Computed values

- C32H30Fe2N4O2 [P-1, triclinic]: hybrid DFT (HSE06) calculated min. direct gap 4.00 eV, calculated band-gap energy (incl. SOC) 3.96 eV